Computed values

GGA-PBEsol predicts that step B, running along a close-packed row and exposing a triangular microfacet, on the titanium-terminated (111) surface of TiN (Fm3̄m, no. 225) (unreconstructed single-layer step, vicinal (331) surface, terrace width 6.0 Å, second most stable edge termination in PBEsol at mid-range chemical potentials, lowest-coordinated atom Ti (CN 2), deficit of 0.33 N atoms per period relative to bulk and terraces, for the Ti atom with CN 3 (cutoff 2.53 Å)) has a z − z_bulk (z along the outward normal of the vicinal surface) of -0.04 Å, an average bond length change relative to bulk of -2.9 % and a mean energy of the filled d states (E_F set to zero) of -2.41 eV. PBEsol on HSE06 geometries predicts that a cobalt atom occupying a zirconium lattice site (CoZr) in baddeleyite (ZrO₂) (charge -1, spin 2, about C1 symmetry, nucleus: O with 1 Co at 1.89 Å and 2 Zr at 2.06 to 2.16 Å, 1.89 Å from the atom with the most spin) has a Fermi contact hyperfine coupling a_iso of ¹⁷O of -16.9 MHz, a ¹⁷O anisotropic hfi parameter (A∥ − a)/2 of -3.31 MHz, a quadrupolar coupling constant χ of oxygen-17 of -1.86 MHz and a site spin magnetisation (Voronoi-cell integration) of 0.246 electrons. HSE06-D3(BJ) gives the band of the Al-O stretch of OH bonded to Al (mixed with the bend of OH bonded to Al; motion of the slab's own bonds; 4 modes per cell) at the reacting site before the step O-H* + HfCl4 → O-HfCl3* + HCl on AlN(101̄0) slab with a single H adsorbed on every top-layer N and a single OH on every top-layer Al (0.9 nm² supercell) (remark: not checked against measurements; this method's intensities are noisy here, and weak ones by twofold or more) an IR intensity per cell with the field normal to the surface of 250 km/mol. r2SCAN ΔSCF predicts that the silicon-copper pair (Si(Hf)–Cuᵢ) in m-HfO₂ (charge -1, atom: O with 1 Si at 1.69 Å and 2 Hf at 2.09 to 2.15 Å, 1.7 Å from the defect) (remark: such values missed their lab check) has an O 1s binding energy shift with respect to the corresponding site in the pristine bulk of 0.55 eV, an O 1s core-level shift with respect to the site-averaged pristine bulk value of 0.30 eV, an initial-state component of the oxygen 1s XPS chemical shift, referenced to the same crystallographic site in the defect-free host of 0.33 eV and a final-state contribution to the O 1s core-level shift relative to the same site in the perfect crystal of 0.22 eV. r²SCAN predicts that argon at an interstitial site (Arᵢ) in hexagonal GeO₂ (in the most stable geometry along its diffusion pathway) (remark: not checked against measurements) has an Ω_rel at q = 0 of 39.0 Å³. HSE06 ΔSCF on r2SCAN+rVV10 geometries gives a C atom (in C6H6N; bonded to 2 C and N) of reacted aniline (split into C7H9N (with CH3 from the slab, with no bond to the surface) and H (on O)) on α-cristobalite SiO2(101) with 4.9 OCH3 per nm² (coverage 0.61 per nm²) (remark: not checked against measurements; other products may be lower) a C 1s core-level shift relative to C bonded to N and 2 C in gas-phase aniline of -1.01 eV. r2SCAN+rVV10 predicts that a surface Mo atom (bonded to O and 10 Mo, and to C of the adsorbate; 1.1 Å below the adsorbate-free surface's top heavy atom; one of 2 alike) beside the adsorbed product of the step InMe3 → InMe2* + Me* on Mo(110)-(2×1)-O (θ = 1/2, 3-fold hollow sites) (areal coverage of 0.89 per square nanometer) (remark: the product may have lower forms) has a Mo–O bond length of 2.07 Å, a minimum bond distance r_min(Mo–Mo) of 2.60 Å, a largest bond length d(Mo–Mo) of 3.21 Å and a length of the Mo-C bond to the adsorbed species of 2.65 Å. r²SCAN gives Ca-doped, O-deficient tetragonal ZrO₂ (P42/nmc) with Ca on 6.25% of cation sites and compensating vacancies on 3.12% of O sites (polar-phase (111) in-plane lattice, ε_∥ = +2%, this phase in its lowest-energy epitaxial orientation, single quasirandom Zr₃₀Ca₂O₆₂ supercell) (remark: the same calculation in r2SCAN+rVV10 missed its lab check; the tetragonal cell is distorted, and is tetragonal only on average) an excess energy over the monoclinic thin film of -39.8 meV per formula unit. ωB97M-V/SMD//B3LYP-D4 with no outer waters gives the monocation [Fe(C₇H₄O₃)(H₂O)₄]⁺ in water solution (octahedral, sextet, ligand bound by 1 carboxyl O and 1 phenolic O; ligand, in any protonation state: salicylate) an energy of the highest occupied molecular orbital of -8.539 eV, an E_LUMO (possibly a diffuse state) of -1.652 eV, a ΔE_solv (continuum model) of -394.0 kJ mol⁻¹ and a total dipole moment (COM origin) of 18.73 D. LC-ωPBE-D3(BJ)/SMD//B3LYP-D4 gives the Si–N bond-breaking reaction of Si(NHSiH₃)(NH₂)₂-NH₂ (a cluster representing silicon nitride) with HF and HCl in water (extra explicit H2O: 3, etchant: 1 mol/L, preassociated, mechanism: associative) (remark: this method missed its lab check) a G(TS3, 2 H transfers) − ΣG(isolated reactants) at 25 °C of -85.5 kJ mol⁻¹, a relative Gibbs energy of intermediate 5 (adduct, 25 °C, separated reactants = 0) of -97.2 kJ mol⁻¹, a Gibbs energy change from the isolated reactants to the fourth transition state (silicon–fluorine bond formation) at 25 °C of -77.2 kJ mol⁻¹, a Gibbs energy at 25 °C of the sixth reaction intermediate (adduct) minus that of the separated reactants of -158.3 kJ mol⁻¹, a ΔG(TS5, Si-N breaking) at 25 °C relative to separated reactants of -122.1 kJ mol⁻¹ and a ΔG_PC relative to isolated reactants (T = 25 °C) of -152.2 kJ mol⁻¹. HSE06 predicts that a rhenium atom occupying a magnesium lattice site (ReMg) in ordered Mg₀.₁₂₅Zn₀.₈₇₅Se (F4̄3m, no. 216) (alloy with an ordered atomic arrangement) (remark: a charge may not be stable) has a most positive stable charge of 3 e. r2SCAN+rVV10 gives the band of the scissor of CH2 bonded to two C (one mode per cell) at the reacting site after the step Si-H* + Ru(EtCp)(dmpd) → Si-Ru(EtCp)* + Hdmpd (dmpd = 2,4-dimethylpentadienyl) on H-saturated Si(100)-2×1 (two H per dimer, one on each Si) (1.2 nm² supercell) (remark: the product may have lower forms) a share of the assigned vibration in the band of 77 %. LAK ΔSCF on r2SCAN geometries predicts that an added O atom (bonded to 6 Ti at 2.21 to 2.24 Å; 3.5 Å into the electrode from the electrode's outer plane that the polarization points towards) at O on N's site (3.5 Å into the electrode from the electrode's outer plane that the polarization points towards) in a stack of orthorhombic Hf₀.₅Zr₀.₅O₂ capacitor with TiN(111) electrodes (remark: atoms' shifts narrowly missed their lab check; one small model of the interface; the stack's own moments are left out) has an O 1s BE (vs. E_F, calibrated to one measured line) of 531.30 eV. HSE06 on r2SCAN+rVV10 geometries gives polar orthorhombic (Pca21) HfO2 with Al on 12.5% of the cation sites and compensating vacancies on 3.12% of the O sites (clamped to the polar phase's (001) plane at +2% biaxial strain, in its own lowest orientation, one quasi-random Hf28Al4O62 cell) (remark: not checked against measurements; the best-oriented polar phase is strongly distorted) a calculated band gap (counting any defect levels) of 5.48 eV. HSE06 predicts that the magnesium-titanium pair (MgSi–TiSi) in beta-Si₃N₄ (charge -1, spin 1/2, about C1 symmetry, nucleus: Ti with 4 N at 1.77 to 1.91 Å, part of the defect, 4.59 Å from the atom with the most spin) (remark: transition-metal guests' couplings missed their lab check) has a principal titanium-47 hyperfine parameter closest to zero of 0.03 MHz, an intermediate-magnitude principal value of the ⁴⁷Ti hyperfine tensor of 0.11 MHz, a principal titanium-47 hyperfine parameter of greatest magnitude of 0.14 MHz and an a_iso^core(⁴⁷Ti) of -0.05 MHz. BEEF-vdW on rev-vdW-DF2 geometries gives an ordered monolayer of the aminosilane C22H49NSi (O-H* + R-SiMe2(NMe2) → O-SiMe2R* + HNMe2, R = octadecyl) on hydroxylated α-Al₂O₃(11̄02) with terminal and bridging OH densities of 4.1 and 4.1 nm⁻² respectively (1-molecule cell, 2.05 molecules/nm²) (remark: not checked against measurements) a per-molecule reaction energy ΔE_r (from the uncoated surface and gaseous reactant, ΔE_r < 0 favorable) of -2.17 eV. r2SCAN ΔSCF on r2SCAN+rVV10 geometries predicts that a surface Ta atom (bonded to 5 N, and to Cl of the adsorbate; 0.6 Å below the adsorbate-free surface's top heavy atom; one of 2 alike) beside intact adsorbed BCl3 on bare cubic TaN(100), distorted (coverage 0.65 per nm²) (remark: its lab check passed, but had no case like this; the thin slab distorts; the surface is metastable, as it has a lower form; the slab is probably too thin, so it may be 0.4 eV off; its calibration, in a metal, may not carry over; a bond of the surface opens) has a Ta 4f7/2 binding energy (referenced to the Fermi level, calibrated to one measured line) of 23.87 eV. LAK on r2SCAN geometries gives an O atom (bonded to 2 Ga and 1 Zn at 1.83 to 2.01 Å) in In-Ga-Zn oxide (amorphous, 1:2:1 metal atomic ratio) (defect-free, melt-quenched sample 8) (remark: such values missed their lab check; a learned potential made the glass) a ¹⁷O quadrupolar coupling constant C_Q of 5.22 MHz. RPBE//rev-vdW-DF2 predicts that Al(dmap)(CH3) adsorbed on Al/Cu-terminated θ-CuAl2(101) (dmap: 1-dimethylamino-2-propoxide) (remark: the same calculation in rev-vdW-DF2 missed its lab check) has a formation energy w.r.t. Al(s) + CH₄(g) + H₂O(g) + NH₃(g) + H₂(g) of 4.72 eV. GGA-PBEsol gives single-layer Ga₂Te₃ with an α-In₂Se₃-type structure (in a form that is polar, but stacked as AbBaC, on its own relaxed lattice) (remark: not checked against measurements; the gap closes away from the polar form, so it's sensitive to the k-mesh; the polar form is unstable) a ΔE relative to the polar phase of 17.87 meV per 5-atom cell. LC-ωPBE-D3(BJ)/SMD//B3LYP-D4 gives the aqueous cleavage of the Y-O bond of Y(OH)2(H2O)-OY(OH)2(H2O) (a cluster model of Y2O3) by H2O2 (keeping its O-O bond) (3 further explicit waters, etchant at 1 mol/L, a path on which the metal first binds the new group) (remark: this method missed its lab check; the metal has fewer neighbors than in many solids, so may react far more easily than its film; the metal may hold too few waters; ωB97M-V's barriers on metals are below measured ones; forms with a further bridge, which can be much lower, were left out) a Gibbs free energy of activation ΔG‡ at 25 °C for the greatest climb from the reactants or any previously reached minimum (whether or not on the path) of 44.5 kJ mol⁻¹ and a common logarithm of the transition-state theory (TST) rate per bond per second in 1 molar etchant at 25 °C of 5.0. r2SCAN on HSE06 geometries predicts that the beryllium-lithium pair (BeGa–LiGa) in beta-Ga₂O₃ (C2/m, no. 12) (charge -2, spin 1/2, on the Ga site with 4 O at a mean 1.84 Å and the Ga site with 6 O at a mean 2.00 Å, about C1 symmetry, nucleus: O with 1 Be at 1.66 Å and 2 Ga at 1.93 Å, 2.6 Å from the atom with the most spin) (remark: in a test radical the isotropic part was over 25% off the all-electron value) has a Fermi contact hyperfine coupling a_iso of ¹⁷O of -8.22 MHz and a ¹⁷O anisotropic hfi parameter (A∥ − a)/2 of -9.96 MHz. HSE06 on r2SCAN geometries gives orthorhombic Pmc2₁ MgZnO₂ with Mo at 1.3×10²¹ cm⁻³ on 6.25% of Mg sites (ordered alloy, periodic array of neutral dopants, at the undoped r2SCAN lattice, site symmetry 1, no spin-orbit coupling) (remark: not checked against measurements; another form is close in energy, and other methods may prefer it) a calculated average energy of the second-lowest in-gap majority-spin Mo d state, referenced to the valence band maximum of 2.97 eV, a calculated bottom of the second-lowest majority-spin Mo d level in the gap (above the valence band edge) of 2.96 eV, a calculated top of the second-lowest majority-spin Mo d level in the gap (above the valence band edge) of 2.98 eV, a fractional occupation of the second-lowest majority-channel Mo d level in the gap of 100 % and a share on Mo of the second-lowest majority-spin Mo d level in the gap of 70 %. LDA on r2SCAN+rVV10 geometries gives a shorted metal/AlN/metal structure ((0001)-oriented wurtzite film, Ru(0001) electrodes) (16-cation-plane film, A3 (hcp) Ru strained to the film's in-plane lattice, idealized abrupt single-domain geometry) (remark: the same calculation in r2SCAN+rVV10 missed its lab check; sensitive to the k-mesh; includes any change in the interface's bonding) a ΔΦ_B for electrons (P away from electrode − P toward electrode) of -0.14 eV. DD-RSH-CAM predicts that a boron atom occupying a tellurium lattice site (BTe) in ordered Mg₀.₇₅Cd₀.₂₅Te (P4̄3m, no. 215) (alloy with an ordered atomic arrangement) (remark: spin-orbit coupling matters here, and is left out; a charge may not be stable) has a (4+/3+) transition level above the valence band of 0.37 eV and a (4+/3+) transition level below the conduction band of 2.98 eV. rev-vdW-DF2//r2SCAN+rVV10 predicts that a neutral Ca atom on In's site in 2×2 In adatom structure of clean InN(0001) (surface cell area 1.30 nm²) (remark: r2SCAN+rVV10 missed its lab check; includes a rearrangement of the surface; its electronic state is in doubt; the polar slab has an unscreened field; the reference's carrier lies at the surface, so it depends on that one's depth) has an energy of segregation from the 5th atomic layer into an adatom's place (negative when favoured) of 1.16 eV, a segregation energy to an adatom-bearing site of the outermost atomic layer from the fifth (negative values favor segregation) of -0.70 eV, a ΔE_seg, 5th atomic layer → threefold outermost-layer site (< 0 if favourable) of -0.79 eV and an energy of segregation to atomic layer 3 from atomic layer 5 (negative values favor segregation) of -0.08 eV. r2SCAN on HSE06 geometries predicts that P on Si's site next to Y on Hf's site in HfSiO4 (I41/amd) (charge -1, spin 1/2, about C1 symmetry) (remark: this charge is never the stable one) has a sum of Hf atomic spin populations of 0.04 electrons, a sum of O atomic spin populations of 0.46 electrons, a sum of P atomic spin populations of 0.48 electrons, a sum of Si atomic spin populations of 0.01 electrons and a sum of Y atomic spin populations of 0.00 electrons. r²SCAN predicts that iron at an interstitial site (Feᵢ) in Zr (P6₃/mmc, no. 194) (remark: not checked against measurements) has a Fe defect formation energy (reference: elemental bulk Fe) of 1.54 eV. HSE06 gives a Ga vacancy with 2 extra H atoms near the Al₂O₃/GaN(0001) interface (depth 0.8 Å in the GaN, Ga-polar (0001) face against Al₂O₃, interface 1) (remark: one site in one model; this method missed its lab check) an isotropic N-14 hyperfine coupling constant of the atom with the largest spin density, charge state 0 of 31.2 MHz. r2SCAN with semicore states predicts that a Zn atom (bonded to 4 O at 1.90 to 2.03 Å) in a-Ga-Zn-O (cation ratio Ga:Zn = 1:1) (defect-free, melt-quenched sample 5) (remark: such values missed their lab check; a learned potential made the glass) has a ⁶⁷Zn C_Q of 27.4 MHz. binary-encounter-Bethe (BEB) theory on G0W0 levels//ωB97X-D3(BJ) gives gaseous Zn(SMe)2 (name: bis(methanethiolato)zinc) (remark: not checked against measurements) a total electron ionization cross section at 10 eV of 0.387 Å², a total electron ionization cross section at 12 eV of 1.64 Å², a total electron ionization cross section at 15 eV of 3.80 Å², a total electron ionization cross section at 20 eV of 7.70 Å², a total electron ionization cross section at 30 eV of 13.0 Å² and a total electron ionization cross section at 50 eV of 16.9 Å². rev-vdW-DF2 gives SiCl₄(ads) → SiCl₃(ads) + Cl(ads) on tetragonal WSi₂(112) (Si termination, Si precoverage 14.5 nm⁻²) (1.24 nm² surface supercell) (remark: not checked against measurements; an adsorbed state may be short-lived; the surface itself rearranges; the search may have missed a lower arrangement of the layer) a ΔE of reaction with adsorbates at infinite separation of -1.66 eV.